Simulation summary

theta-aluminum oxide, Si_{Al}–Si_{Al} pair, charge state -2, Cs symmetry by HSE06 at r2SCAN's lattice -> average distance to 3 neighbouring O atoms from the defect Si whose closest O is nearer 1.658 Å, avg. Si–O separation (3 O neighbours, Si of the defect more distant from its closest O) 1.749 Å
CuAu-I ordered GaInAs₂, Ti_{Ga}, total magnetic moment 0 μB for q = +1 and 1 μB for q = 0 by HISS (remark: one charge would lose its carrier to a band) -> mass-weighted displacement ΔQ between charge states +1 and 0 1.81 amu^½ Å, peak atomic displacement for the +1/0 charge-state pair 0.07 Å
gaseous Ta(NtBu)H2, name: (tert-butylimido)dihydridotantalum by binary-encounter-Bethe (BEB) theory on G0W0 levels//ωB97X-D3(BJ) (remark: not checked against measurements) -> maximum total ionisation cross section by electron impact 20.8 Å², electron kinetic energy at the ionisation cross-section peak (E_peak) 68 eV
Ta3N5 (Cmcm), Re on Ta's site, on the 8f site with 6 N neighbours at a mean 2.09 Å by r2SCAN with HSE06 band edges -> highest stable charge state 2 e
amorphous Ga-Zn-O with Ga:Zn = 1:1, Ga atom (bonded to 5 O; 3.97 Å from the defect) at an O vacancy holding two H (charge 0; as two H on metals; the missing O was bonded to 1 Ga and 2 Zn; nearest metals Ga at 1.8 Å, Zn at 2.0 Å, Zn at 2.1 Å, Zn at 2.8 Å and Zn at 3.7 Å) by r²SCAN (remark: such values missed their lab check; a learned potential made the glass) -> ⁷¹Ga quadrupole coupling constant (C_Q) -26.9 MHz, electric-field-gradient (EFG) asymmetry η 0.51
capacitor at V = 0 (film: wurtzite Al₀.₆₇Sc₀.₃₃N (0001), both electrodes: CoSi₂ (111) with Si termination), 8 cation planes thick, ordered alloy with zigzag chains of the rarer cation, fluorite-type CoSi2 strained to fit the film, abrupt single-domain model, polarized from bottom to top, with one N vacancy in the outermost layer at the bottom interface, one per 83 Å², neutral cell by r2SCAN+rVV10 (remark: not checked against measurements; an electrode reconstructed) -> d(vacancy–nearest Si) after relaxation 2.66 Å, d(vacancy–nearest Sc) after relaxation 1.68 Å, d(vacancy–nearest N) after relaxation 2.37 Å, d(vacancy–nearest Co) after relaxation 2.44 Å, d(vacancy–nearest Al) after relaxation 1.71 Å
HfF4(100), ligand transfer F* + SiBr4 → Br* + SiFBr3, which hands Br to a top Hf atom (originally bonded to 6 F), 1.52 nm² cell by ωB97M-V//r2SCAN+rVV10 (remark: r2SCAN+rVV10 missed its lab check on barriers; a more strongly bound state lies off this path; the product has a lower form) -> overall activation barrier including product desorption (maximum energy increase from any state to a subsequent one) 0.87 eV
the gas-phase reaction Hf(N(CH3)2)3Cp + cyclo[NHSiH2NHSiH2] → Hf(NHSiH2NHSiH2(cyclo[CHCHCHCHCH]))(N(CH3)2)3, second reactant: a molecular model of a silazane ring of two Si; surface modeled: silicon nitride by ωB97M-V//ωB97X-D3(BJ) (remark: another of the model's groups binds in the highest saddle, which may lie too low) -> Eckart-barrier tunneling enhancement factor at the highest saddle point at 100 °C 1, Eckart-barrier tunneling enhancement factor at the highest saddle point at 200 °C 1, Eckart-barrier tunneling enhancement factor at the highest saddle point at 300 °C 1, Eckart-barrier tunneling enhancement factor at the highest saddle point at 400 °C 1
ruthenium metal (P6₃/mmc), solute W on the (0001) surface, unreconstructed vicinal (011̄9) surface, close-packed A-type step (square microfacet), alternating A and B steps, average terrace width 10.5 Å, one W per 8.1 Å of step length by GGA-PBEsol (remark: the same calculation in r2SCAN+rVV10 missed its lab check) -> energy gain on moving from the preferred terrace site to the preferred step site (positive if more stable at the step) 0.24 eV, ΔE_step per unit step length (W, terrace → step) -30 meV/Å, log10 enrichment factor of the preferred step site over the preferred terrace site from dilute-limit Boltzmann statistics at 25 °C 4.1, log10 enrichment factor of the preferred step site over the preferred terrace site from dilute-limit Boltzmann statistics at 200 °C 2.6, log10 enrichment factor of the preferred step site over the preferred terrace site from dilute-limit Boltzmann statistics at 400 °C 1.8
clean Cu(111) surface, N atom (bonded to 2 C and Sn; one of 2 alike) of intact adsorbed Sn(NMe2)4, adsorption density 0.67 nm⁻² by RPBE ΔSCF on r2SCAN+rVV10 geometries (remark: its lab check passed, but had no case like this; partly dissociated, with a bond stretched by over 18%; at best metastable, as a reacted form is lower) -> BE(N 1s) relative to the Fermi edge with single-line experimental calibration 397.25 eV
Al(C₂H₅)₃F(ads) → Al(C₂H₅)₃(ads) + F(ads) on RuAl(110) with mixed Al/Ru termination by RPBE//rev-vdW-DF2 (remark: this method puts whole depositions too far uphill; a bond is so stretched that an adsorbate may be little more than its pieces) -> energy change of the surface reaction, each species adsorbed on its own 0.15 eV
initially bare monoclinic WO₃ (001) surface after exchanging 1.8 O nm⁻² for 2 F apiece, 1.08 nm² supercell by RPBE//r2SCAN+rVV10 -> vacuum potential energy step change from the unmodified surface, relative to the deep-slab potential 0.65 eV
unpassivated Ge(100) p(2×2) surface with buckled dimers, reaction TiCl3* → TiCl2* + Cl* (further dissociation; following TiCl4 → TiCl3* + Cl*; the grafted Ti is bonded to two Ge of the surface), 1.28 nm² supercell by r2SCAN+rVV10 (remark: a state may be no true minimum) -> bond distance of the new Cl-Ge bond in the product state 2.18 Å
rutile stannic oxide, In_{Sn}–In_{Sn} pair, charge +1, spin 3/2, about C1 symmetry, nucleus: Sn with 6 O at 2.01 to 2.16 Å, 5.17 Å from the atom with the most spin by r2SCAN on HSE06 geometries (remark: a lower, rearranged state exists; a state with opposed spins is lower; the ground state is unsure; the isotropic part lacks core polarization) -> ¹¹⁹Sn isotropic hyperfine parameter 44.3 MHz, axial component b of the tin-119 hyperfine tensor (A∥ = A_iso + 2b) 1.85 MHz
reaction Al(dmap)Cl* → AlCl* + dmap* on Al/Cu-terminated η2-CuAl(001) (axes b < c < a), dmap: 1-dimethylamino-2-propoxide by rev-vdW-DF2 (remark: DFT didn't follow the whole path) -> Al-O bond length in the transition state (breaking bond) 2.98 Å, abs(ν_imag) at the TS, rigid slab 61 cm⁻¹, total net Bader charge of the adsorbed species in the TS geometry -0.86 e, ZPE(TS) − ZPE(reactant state) -0.04 eV
parallel bilayer of H-WTe2 on GaS in AbbA AbA stacking, atomic planes listed from the bottom, A/B/C for anions, layers strained to share one in-plane unit cell by LDA (remark: not checked against measurements) -> energy relative to AbbA BcB stacking 52.72 meV per unit cell, distance from the top atomic plane of the lower layer to the bottom atomic plane of the upper layer 3.941 Å, change in electrostatic potential from the bottom vacuum to the top vacuum 10.6 mV
4H-silicon carbide, F_{C}–Mg_{Si} pair, lowest-energy configuration for each charge state by r²SCAN (remark: not checked against measurements) -> defect relaxation volume in charge state +1 at E_F = E_VBM 9.2 Å3, relaxation volume (charge state +1, electron reservoir at the CBM) 9.6 Å3, sensitivity of the defect formation energy to biaxial tensile strain in the (001) plane, charge state +1, electron chemical potential at the VBM -264 meV/%, rate of change of the formation energy with uniaxial-stress tensile strain along [100], q = +1, Fermi energy at the valence band edge, lowest value over orientations -138 meV/%, upper limit over orientations of the formation energy vs. tensile strain slope, uniaxial stress along [100], charge +1, Fermi energy at the valence band edge -86 meV/%
hydroxylated monoclinic ZrO2(-111), with 4.5 bridging OH per nm², O atom (bonded to C and Hf, and to Zr of the surface; one of 2 alike) of intact adsorbed Hf(OMe)4, coverage 0.75 per nm² by r2SCAN+rVV10 (remark: a bond of the surface opens) -> O-C bond distance 1.42 Å, O-Hf bond distance 2.08 Å, O–Zr bond length to the surface 2.27 Å, height z (z = 0 at the top heavy atom of the adsorbate-free surface) 0.7 Å
amorphous mixed oxide of indium, gallium and zinc in the atomic proportions 1:1:2, O atom (neighbours Zn at 1.90 Å (which has 3 O), Ga at 1.90 Å (4 O), Zn at 2.02 Å (4 O); 3.12 Å from the defect) at an O vacancy with one H 3.7 Å away (charge -1; as H on metal; the missing O was bonded to 2 Ga and 1 Zn; the metals nearest to the vacant site are Zn at 1.4 Å, In at 1.9 Å, Zn at 2.3 Å, Ga at 3.0 Å and Zn at 3.3 Å) by LAK on r2SCAN geometries (remark: such values missed their lab check; a learned potential made the glass; metals trap two of the electrons, and in HSE06 such forms are almost never as stable as charge +1) -> C_Q(¹⁷O) 2.64 MHz, electric-field-gradient (EFG) asymmetry η 0.45
CoSi₂(111) without adsorbates, its outer trilayer consisting of one Co plane between two Si planes, N atom (bonded to 2 C and Si, and to Si of the surface) of intact adsorbed SiH3(NMe2), adsorption density 0.91 nm⁻² by RPBE ΔSCF on r2SCAN+rVV10 geometries (remark: its lab check passed, but had no case like this; at best metastable, as a reacted form is lower) -> BE(N 1s) relative to the Fermi edge with single-line experimental calibration 399.90 eV
HZO (Pc), La_{Zr}–N_{O} pair, polar orthorhombic phase, Hf and Zr in alternate (001) planes, charge +1, spin 1/2, on the O site with 2 Hf and 2 Zr at a mean 2.19 Å, about C1 symmetry, nucleus: O with 2 Zr at 2.12 to 2.27 Å and 2 Hf at 2.13 to 2.36 Å, 2.67 Å from the atom with the most spin by HSE06 -> smallest-magnitude principal value of the ¹⁷O hyperfine tensor -0.12 MHz, oxygen-17 hyperfine interaction tensor eigenvalue with the middle absolute value -0.20 MHz, principal component of A(¹⁷O) with the largest absolute value -7.89 MHz, A_iso^core(¹⁷O) 1.85 MHz
substitutional NH₃ on the S site in a freestanding 2H-WS₂ monolayer by HSE06 (remark: the same atoms are lower as another defect; such values missed their lab check) -> trap level E_t − E_v (1+/0) 0.34 eV, trap depth E_c − E_t (1+/0) 2.02 eV, charge-state transition energy E(+1/0) on the absolute vacuum scale -5.77 eV, trap level E_t − E_v (0/1-) 2.05 eV, trap depth E_c − E_t (0/1-) 0.32 eV, charge-state transition energy E(0/-1) on the absolute vacuum scale -4.07 eV
HfF₃-OSi(OH)₃ cluster (model of a silicate of Hf) at the second transition state of aqueous Hf-O cleavage by HF, 3 further explicit waters, etchant at 1 mol/L, a path on which the metal first binds the new group; at this point: H transfer by ωB97M-V/SMD//B3LYP-D4 -> Hf(central)–O(leaving) Wiberg index 0.40
reaction Ta(HN(CH3)2)(N(CH3)2)2(NH)* → Ta(N(CH3)2)2(NH)* + HN(CH3)2* on N-terminated ε-TaN(10-11) by harmonic transition-state theory on r2SCAN+rVV10//rev-vdW-DF2 (remark: the same calculation in rev-vdW-DF2 missed its lab check on barriers) -> base-10 logarithm of the forward reaction rate constant in s⁻¹ at 200 °C 10.3, base-10 logarithm of the forward reaction rate constant in s⁻¹ at 300 °C 11.1, base-10 logarithm of the forward reaction rate constant in s⁻¹ at 400 °C 11.7, log10 of the reverse reaction rate per site in s⁻¹ at unit coverages and 300 °C -0.7